First-principles data

According to r2SCAN meta-GGA, tetragonal Pd6InBi in P4/mmm, No. 123 has a DOS at the Fermi level of 0.16 per eV per atom. According to r2SCAN meta-GGA, tetragonal SrPt3As in P4mm, No. 99 has a DOS at the Fermi level of 0.62 per eV per atom. At the r2SCAN meta-GGA level, tetragonal CoCu2Al3 in P4/mmm, No. 123 shows a DOS at the Fermi level of 0.17 per eV per atom. According to r2SCAN meta-GGA, SrCu3Ga2 in P6/mmm has a DOS at the Fermi level of 0.51 per eV per atom. According to r²SCAN+rVV10, tetragonal In3Te in I4/mmm, No. 139 has a DOS at the Fermi level of 0.32 per eV per atom. According to r²SCAN+U, triclinic Cu2V3Sb(PO4)6 in P1, No. 1 has a DOS at the Fermi level of 0.28 per eV per atom. According to r2SCAN meta-GGA, HfTiCSe in P-3m1 has a DOS at the Fermi level of 0.17 per eV per atom. At the r2SCAN meta-GGA level, orthorhombic Mn8Co2C in Pmmm, No. 47 shows a DOS at the Fermi level of 0.65 per eV per atom. At the r2SCAN meta-GGA level, monoclinic Y2GaSi2 in C2/m, No. 12 shows a DOS at the Fermi level of 0.37 per eV per atom. According to r2SCAN meta-GGA, tetragonal MgCu5Al2 in I4_1/amd, No. 141 has a DOS at the Fermi level of 0.23 per eV per atom. According to r2SCAN meta-GGA, PtZnGa in Cm has a DOS at the Fermi level of 0.35 per eV per atom. At the r2SCAN meta-GGA level, orthorhombic Cu4Au3Zn in Immm, No. 71 shows a DOS at the Fermi level of 0.28 per eV per atom. According to r2SCAN meta-GGA, tetragonal Y3Zn2Al in P4/mmm, No. 123 has a DOS at the Fermi level of 0.72 per eV per atom. At the r2SCAN meta-GGA level, tetragonal NdRhSi3 in I4mm, No. 107 shows a DOS at the Fermi level of 0.33 per eV per atom. According to r2SCAN meta-GGA, rhombohedral Y3Rh7Zn2 in R-3m, No. 166 has a DOS at the Fermi level of 0.62 per eV per atom. According to r²SCAN+U+rVV10, monoclinic KTl2NiBr6 in P2_1/c, No. 14 has a DOS at the Fermi level of 0.52 per eV per atom. At the r2SCAN meta-GGA level, trigonal ScIr2O6 in P-31m, No. 162 shows a DOS at the Fermi level of 0.45 per eV per atom. At the r2SCAN meta-GGA level, tetragonal ZrNiAu in I4mm, No. 107 shows a DOS at the Fermi level of 0.39 per eV per atom. According to r2SCAN meta-GGA, monoclinic Ba3In3Ga in C2/m, No. 12 has a DOS at the Fermi level of 0.49 per eV per atom. According to r2SCAN meta-GGA, hexagonal Zr6Ni20P13 in P-6, No. 174 has a DOS at the Fermi level of 0.46 per eV per atom. According to r2SCAN meta-GGA, hexagonal LaAu2Sn in P6_3/mmc, No. 194 has a DOS at the Fermi level of 0.51 per eV per atom. At the r2SCAN meta-GGA level, hexagonal AuTi4N3 in P6_3/mmc, No. 194 shows a DOS at the Fermi level of 0.34 per eV per atom. At the r2SCAN meta-GGA level, orthorhombic Hf2TaC3 in Pnma, No. 62 shows a DOS at the Fermi level of 0.22 per eV per atom. According to r2SCAN meta-GGA, LaVSn3 in P63/mmc has a DOS at the Fermi level of 0.064 per eV per atom. At the r2SCAN meta-GGA level, cubic HfSn in P2_13, No. 198 shows a DOS at the Fermi level of 0.86 per eV per atom. At the r2SCAN meta-GGA level, tetragonal YZrAs2 in P4/mmm, No. 123 shows a DOS at the Fermi level of 0.36 per eV per atom. According to r2SCAN meta-GGA, In8As in I4/mmm has a DOS at the Fermi level of 0.45 per eV per atom. At the r2SCAN meta-GGA level, tetragonal Ni3In in I4/mmm, No. 139 shows a DOS at the Fermi level of 0.87 per eV per atom. According to r2SCAN meta-GGA, monoclinic Sr2Au2Ga in C2/m, No. 12 has a DOS at the Fermi level of 0.67 per eV per atom. According to r2SCAN meta-GGA, tetragonal NiRhSi2 in P4mm, No. 99 has a DOS at the Fermi level of 0.30 per eV per atom. According to r2SCAN meta-GGA, tetragonal TaMn4Ni15 in P4/mmm, No. 123 has a DOS at the Fermi level of 0.46 per eV per atom. According to r2SCAN meta-GGA, ThCr2Si2-type CeIr2Si2 has a DOS at the Fermi level of 0.57 per eV per atom.